Computed values

Task: estimate the r2SCAN result for (110) cleavage of iridium (Ir) in Fm$\bar{3}$m (bulk interplanar distance at the cut d = 1.36 Å).
Answer: broken-bond density 57.4 per nm² and elastic stiffness C′_33 (x′_3 along the plane normal) 721 GPa

Task: estimate the HSE06 result for YCoGe$_2$ in Cmcm (remark: not checked against measurements; this method has a lower state, which isn't used).
Answer: areal ballistic conductance for transport normal to the (111) plane 0.639 ×10¹⁵ S/m² and ballistic conductance per area, mean over all planes 0.547 ×10¹⁵ S/m²

Task: estimate the r2SCAN result for Au on Si's site next to interstitial O in diamond cubic Si in Fd-3m (in its lowest form at each charge).
Answer: relaxation volume in charge state 0 13.5 Å³, lowest (most negative or least positive) strain derivative of the formation energy among defect orientations, (001) biaxial tension, q = 0 -160 meV/%, maximum dE_f/dε over defect orientations for biaxial tensile strain in the (001) plane, charge state 0 9 meV/%, strain sensitivity of the defect formation energy under [110] uniaxial tensile stress, signed minimum over orientations (q = 0) -140 meV/% and rate of change of the formation energy with uniaxial-stress tensile strain along [110], q = 0, highest value over orientations 7 meV/%

Task: estimate the DD-r2SCAN result for a Ca–vacancy defect pair (CaGa–VGa) in monoclinic gallium(III) oxide (Ga sites with 4 O ligands, mean bond length 1.84 Å, and 6 O ligands, mean bond length 2.00 Å, net spin moment 1 μB when the charge is -1 and 0 μB when it is -2) (remark: one charge is never the lowest (negative U)).
Answer: mass-weighted displacement ΔQ between charge states -1 and -2 3.73 amu^½ Å and largest atom displacement on changing charge state, -1/-2 0.42 Å

Task: estimate the PBEsol on rescaled r2SCAN geometries result for a free-standing (0001) slab, 1.3 nm thick, of tantalum nitride (TaN) in P$\bar{6}$m2 (conduction along [11$\bar{2}$0] at 300 K, ordered array of 6.7 nitrogen adatoms per nm² on the upper face of 9 atomic layers ending in tantalum on both sides) (remark: not checked against measurements; a slightly lower magnetic state may exist; for the clean film: functionals differ widely on its moments).
Answer: fraction of the adsorbate-free film's ballistic conductance along the same lattice direction 0.922

Q: What does LDA give for perovskite (SrHfO$_3$)_8 containing 1 Sr-site Na and 1 O-site F (most favorable arrangement found, cell and ions relaxed, space group Pm, pseudo-cubic axes with a ≤ b ≤ c, monodomain fixed-strain response at 0 K) (remark: the same calculation in r2SCAN+rVV10 missed its lab check)?
A: The min. principal dielectric constant (static) is 24.1, the intermediate principal static dielectric constant is 26.5 and the largest eigenvalue of the static dielectric tensor is 29.1.

Task: estimate the PBEsol result for diffusion of Mg along the fcc Cu Σ5 (210)[001] symmetric tilt GB (remark: the same calculation in r2SCAN missed its lab check; may depend on the cell's width).
Answer: activation energy in the easiest direction minus the bulk value -0.49 eV and activation enthalpy of s·δ·D$_{gb}$ relative to volume diffusion, lowest-energy direction -1.25 eV

Q: What does HSE06 give for a N–Si defect pair (NO–SiGe) in tetragonal germania (defect charge 0, electron spin 1/2, point symmetry close to C_2v)?
A: The total spin population on the Ge atoms is -0.01 electrons, the total spin population on the N atoms is 0.89 electrons, the total spin population on the O atoms is 0.13 electrons and the total spin population on the Si atoms is -0.01 electrons.

Q: What does LAK with a full core hole on r2SCAN geometries give for an O atom (neighbours Ga at 1.88 Å (which has 5 O), In at 2.06 Å (6 O), In at 2.17 Å (6 O); 3.12 Å from the defect) at an O vacancy (charge 0; the missing O was bonded to 3 Ga; nearest metals Ga at 1.5 Å, Ga at 1.5 Å, Ga at 2.4 Å, Ga at 3.0 Å and Ga at 3.0 Å) in amorphous In-Ga oxide (In:Ga = 1:2) (remark: such values missed their lab check; a learned potential made the glass)?
A: The O K-edge onset energy relative to that of the same atom in the defect-free cell is -0.67 eV and the ΔE$_{centroid}$ (O K-edge XAS, relative to the same atom without the defect) is 0.42 eV.

Q: What does r2SCAN with HSE06 band edges give for interstitial P (P$_{i}$) in MgZn$_3$Se$_4$ in P$\bar{4}$3m (chemically ordered alloy) (remark: a lower state may be missing; a further charge may be stable)?
A: The lowest stable charge state is -1 e.

Task: estimate the r2SCAN+rVV10 result for the reaction Si-O + H2 → Si-H + H-O of one molecule with one Si-O bond in Si$_4$O$_5$N$_2$ in non-crystalline form (averaged over 3 representative bonds) (remark: this method missed its lab check on reaction energies; a learned potential made the glass; at some sites the attacked bond doesn't fully break).
Answer: overall reaction energy from the free gas molecule and guest-free glass to the product (negative if downhill) 2.04 eV

Q: What does optB88-vdW//rev-vdW-DF2 give for SiHCl$_3$ adsorbate on Co/Si-terminated CoSi(100) with a preadsorbed iPr-amd density of 1.3 nm⁻² (1.56 nm² cell, iPr-amd: N,N'-diisopropylacetamidinate) (remark: the same calculation in rev-vdW-DF2 missed its lab check on clean surfaces; a pose with a barely broken bond is lower; an adsorbed state may be short-lived; it may split as it lands; the clean surface's cell may differ in width; it binds differently on the clean surface)?
A: The ΔE$_{ads}$ relative to the clean surface (positive = weaker adsorption) is 0.57 eV.

Task: estimate the rev-vdW-DF2 result for an ordered monolayer of the phosphonic acid C18H39O3P (R-PO(OH)2 → RPO3H* + ½ H2, R = octadecyl) on bare NiAl(110) (3.46 molecules per nm², 2 per cell).
Answer: N$_{gauche}$ in the tails 0 per cell, average number of molecule–surface bonds 2 per molecule and mean O_ads–Al_surf bond length 1.90 Å

Task: estimate the LDA on rescaled PBEsol geometries result for a (223)-oriented surface of cobalt (Co) in Fm$\bar{3}$m (vicinal to (111), no surface reconstruction) (remark: not checked against measurements).
Answer: work function Φ 5.1 eV
In the lab, Co (fcc, Fm-3m) shows a work function of 5 eV.

Q: What does r2SCAN+rVV10 give for the ligand transfer F* + TiCl4 → Cl* + TiFCl3, which hands Cl to the added Zn atom (originally bonded to 5 F) on ZnF$_2$(110) with one added ZnF$_2$ unit (surface unit cell of 1.65 nm²) (remark: not checked against measurements; the product has a lower form)?
A: The ΔE$_{reaction}$, most strongly bound state found to noninteracting products is 1.75 eV.

Q: What does PBEsol on HSE06 geometries give for Al on Zr's site next to W on Hf's site in HfZrO4 in Pc (polar orthorhombic phase, Hf and Zr in alternate (001) planes, charge -3, spin 1, about C1 symmetry, nucleus: O with 1 Al at 1.83 Å, 1 W at 2.09 Å and 1 Zr at 2.12 Å, 2.09 Å from the atom with the most spin) (remark: the sign means little, as η is near 1)?
A: The C$_Q$(¹⁷O) is 2.74 MHz.

Q: What does r2SCAN+rVV10 give for the reaction NH3(g) → NH2* + H* (dissociative adsorption; NH2 goes to the Ga atom and H to the N atom) at two bonded surface atoms (bare Ga and bare N) on clean GaN(10$\bar{1}$0) with one Si atom substituted at the nearest same-type surface site not bonded to the reaction site (surface cell area 1.32 nm²)?
A: The d(N–Ga) at the TS (bond formed) is 1.97 Å, the d(H–N) at the TS (bond formed) is 1.38 Å, the d(N–H) at the TS (bond cleaved) is 1.28 Å and the lower bound on the TS imaginary frequency is 1406 1/cm.

Q: What does r2SCAN give for a vacancy of C next to interstitial H in 4H-SiC in P63mc (on the quasi-cubic site of C, net spin 0 μB at charge +1 and 1 μB at charge 0) (remark: such energies were too low in their lab check)?
A: The vertical photoluminescence energy for electron capture at charge +1 is 0.66 eV, the vertical absorption energy for exciting an electron from the defect at charge 0 to the conduction band is 1.50 eV, the vertical emission energy for recombination of a valence band hole with the defect in charge state 0 is 1.11 eV and the Franck-Condon photoionization energy for hole release from charge +1 is 1.95 eV.

Q: What does DD-r2SCAN give for a Mg–N defect pair (MgSi–NO) in alpha-quartz silica (most stable configuration of each charge state) (remark: depends on the cell's size; not checked against measurements)?
A: The relaxation volume in charge state +1 with the Fermi level at the valence band maximum is -13.1 Å³ and the defect relaxation volume in charge state +1 at E$_F$ = E$_{CBM}$ is 7.6 Å³.

Q: What does PBE0-D3(BJ)/SMD//B3LYP-D4 give for Si–O scission (cluster: Si(CH$_3$)(OH)$_2$-OSiH$_3$, model for: low-k OSG, etchant: aq. HF$_2$⁻) (no further explicit solvent waters, etchant at 1 M, associative pathway) (remark: this method missed its lab check; the change with temperature is unreliable; with so few waters the barrier may be far off)?
A: The log10 of the pseudo-first-order Eyring rate constant per bond in s⁻¹ at 80 °C and 1 mol/L etchant is 5.0.

Task: estimate the r2SCAN with HSE06 band edges result for Al-site Zr (ZrAl) in Ga$_3$AlP$_4$ in P$\bar{4}$3m (chemically ordered alloy) (remark: this method missed its lab check).
Answer: highest stable charge q 1 e and lowest stable charge state -1 e

Q: What does r2SCAN+rVV10 + harmonic transition-state theory on rescaled rev-vdW-DF2 geometries and vibrations give for outward migration of nitrogen at Mo(100) (1.3 N/nm², most stable site at 2.15–4.3 Å depth → most stable site at depth ≤ 2.15 Å) (remark: the same calculation in rev-vdW-DF2 missed its lab check)?
A: The log₁₀(k/s⁻¹) at 200 °C is 1.8, the log₁₀(k/s⁻¹) at 300 °C is 3.8 and the log₁₀(k/s⁻¹) at 400 °C is 5.1.

Q: What does HSE06 give for Al substitutional at the S site of freestanding single-layer 1T-HfS$_2$ (remark: a shallow level, mostly set by the cell's size; depends on the cell's size; such values missed their lab check)?
A: The (+/0) thermodynamic transition level above the valence band edge is 1.93 eV, the donor ionization energy (+/0) is 0.25 eV and the (+1/0) transition level referenced to vacuum is -5.13 eV.

Q: What does HSE06 give for Sn on Hf's site in HfSiO4 in I41/amd (charge +1, spin 1/2, about C1 symmetry, nucleus: O with 1 Si at 1.61 Å, 1 Sn at 2.22 Å and 1 Hf at 2.26 Å, 2.52 Å from the atom with the most spin)?
A: The smallest-magnitude principal value of the ¹⁷O hyperfine tensor is 5.11 MHz, the ¹⁷O principal hyperfine coupling constant (middle by magnitude) is 5.41 MHz, the ¹⁷O principal hyperfine coupling constant (largest in magnitude) is -19.9 MHz and the core correction A$_{1c}$ to the ¹⁷O Fermi-contact hyperfine coupling is 6.97 MHz.